Computed values

Within DFT-HSE06, tin substituting for gallium together with added hydrogen near the amorphous Al₂O₃/amorphous InGaZnO₄ interface (in the amorphous InGaZnO₄, 0.6 Å away from interface 1) (remark: one site in one model; includes a wider rearrangement of the stack; not checked against measurements) is found to have a binding energy (positive if bound) relative to interstitial H 4.7 Å into the amorphous InGaZnO4 (Fermi level at the VBM of amorphous InGaZnO4) of -0.22 eV, a binding energy (positive if bound) relative to interstitial H 4.7 Å into the amorphous InGaZnO4 (Fermi level at mid-gap of amorphous InGaZnO4) of -0.22 eV and a binding energy (positive if bound) relative to interstitial H 4.7 Å into the amorphous InGaZnO4 (Fermi level at the CBM of amorphous InGaZnO4) of -0.22 eV.